Simulation summary

We ran PBEsol on In3YLa2Se6 (C2/m) and found that its bulk modulus K is 39 GPa.
When Ga2Ni3Mn(11-20) surface (P-3m1) (8.1 Å thick) is calculated with HSE06 (remark: doubtful: it includes the strain energy of another functional's geometry), the surface formation energy is 1.34 J m⁻².
When the As(Si) defect in IrTaSi (F-43m) (sublattice concentration 1/16) is calculated with HSE06, the calculated maximum gap around the Fermi energy is 1.420 eV and the calculated E_gap (HOMO-LUMO) is 0.000 eV.
We ran HSE06 on α-TeVO4 (P21/c) and found that its magnetic moment per atom is 0.17 μ_B/atom.
We ran HSE06 on Ga3La(001) surface (C2/m) (6.9 Å thick) and found that its N(E) within ~0.2 eV of E_F is 0.550 states/eV per atom.
We ran MACE-MPA-0 (machine-learned potential) on Al4Au3Ca2Si2(110) surface (Cmmm) (12.2 Å thick) and found that its surface formation energy is 0.94 J m⁻².
We ran LAK on CsCl-type RuSi (Pm-3m) and found that its N(E) within ~0.4 eV of E_F is 0.127 states/eV per atom.
When a (010) slab of In5P4Sb (~11 Å thick ({110} of the parent cubic lattice), outermost P replaced by As) is calculated with HSE06, the calculated bandgap is 1.00 eV.
We ran SevenNet-l3i5 (machine-learned potential) on the (010) surface of RbSbF3Br (P-1) (6.8 Å film) and found that its surface formation energy is 0.11 J m⁻².
When AlRh2Mg(110) surface (P4/mmm) (4.2 Å thick) is calculated with r²SCAN, the E_vac − E_F is 4.38 eV.
When Hf5Se4 (I4/m) is calculated with PET-MAD-S 1.6 (machine-learned potential), the average volume per atom is 21.2 Å³/atom.
When the Sb(As) defect in Sc5As4S (I4/m) (sublattice concentration 1/16) is calculated with PBEsol, the substitution energy is 1.25 eV.
As measured, bulk Ni3Mn (ordered fcc, Pm-3m) has a band gap of 0 eV (metallic, no gap). We ran HISS on Ni3Mn(0001) surface (P6_3/mmc) (4.0 Å thick) and found that its calculated bandgap is 0.00 eV.
When the v(Cl)^{×} defect (site 1 of 2) in Tl2ScCsCl6 (R3) (supercell of 30 atoms) is calculated with r²SCAN, the total spin moment per cell is 1 Bohr magnetons and the maximum site-projected spin moment is 0.113 Bohr magnetons.
When ZrCoNiSn (F-43m) is calculated with MACE-MPA-0 (machine-learned potential), the average volume per atom is 15.5 Å³/atom.
When Ni5MnSb (P4/mmm) is calculated with PBEsol+DMFT, the maximum long-time d-shell magnetic moment in the paramagnetic phase is 3.413 Bohr magnetons and the max. d-shell μ_inst is 3.596 Bohr magnetons.
We ran r²SCAN on hexagonal ZrO(10-11) surface (7.8 Å thick) and found that its E_vac − E_F is 3.16 eV.
When Fe2MnGeN (I4/mcm) is calculated with PBEsol (remark: not the ground state), the bulk modulus K is 243 GPa.
When the (001) surface of Ca3Ni4In4 (I-43m) (11.5 Å film) is calculated with r²SCAN, the average distance from each atom to its closest neighbor is 2.668 Å, the z_max − z_min of the slab's atomic positions is 11.05 Å and the shortest interatomic distance is 2.436 Å.
We ran HSE06 on AcCsSSe(11-20) surface (R3m) (4.5 Å thick) and found that its calculated bandgap is 3.19 eV.
When 2H-MoS2 (P6_3/mmc) is calculated with B3LYP, the calculated maximum gap around the Fermi energy is 1.852 eV and the calculated E_gap (HOMO-LUMO) is 1.852 eV.
When Li2FrAs(010) surface (Pmmn) (14.1 Å thick) is calculated with BLYP, the ionization potential is 2.28 eV.
We ran HSE06 on the Au(Sr)^{×} defect in AuSr2Sb (P4/mmm) (32-atom supercell, referenced to the pure elements) (remark: doubtful: it includes the strain energy of another functional's geometry) and found that its defect formation energy is 2.42 eV.
When the Ge(Mo) defect in epsilon-MoO3 (sublattice concentration 1/8) is calculated with r²SCAN, the total spin moment per cell is 2 Bohr magnetons and the maximum site-projected spin moment is 1.126 Bohr magnetons.
We ran r²SCAN+rVV10 on Ag substituting for Si in Si (Ia-3) (1 in 64) (remark: doubtful) and found that its substitution energy is 1.60 eV.
We ran HSE06 on 4H-SiC(10-10) surface (P6_3mc) (5.3 Å slab, dangling bonds saturated with H) and found that its ionization potential is 5.73 eV.
We ran r²SCAN+D3(BJ) on P substituting for O (site 2 of 2) in LaScBi2O6 (R3) (1 in 24) and found that its total spin moment per cell is 1 Bohr magnetons and its maximum site-projected spin moment is 0.380 Bohr magnetons.
When the v(Sn)^{×} defect (site 1 of 3) in NbSn3TiS10 (P3m1) (supercell of 45 atoms) is calculated with LDA, the N(E) within ~0.4 eV of E_F is 0.454 states/eV per atom.
We ran rev-vdW-DF2 on GeSeS (Pc) and found that its hole effective mass (harmonic mean over directions) is 0.467 m0.
When La2RhSn4 (Amm2) is calculated with HISS, the calculated bandgap is 0.00 eV.
We ran r²SCAN+SOC on Pt3Rh (R-3m) (remark: doubtful: it includes the strain energy of another functional's geometry) and found that its E_form is 0.00 eV per atom.
We ran r²SCAN+D3(BJ) on the Sb(S) defect (site 2 of 2) in TaHf2S4Se2 (P-3m1) (sublattice concentration 1/16) and found that its length of lattice vector a is 3.583 Å, its cell length c is 18.16 Å, its doped-site bond distance d_avg, averaged over the 3 nearest neighbours is 2.889 Å and its change in average atomic volume is 0.902 %.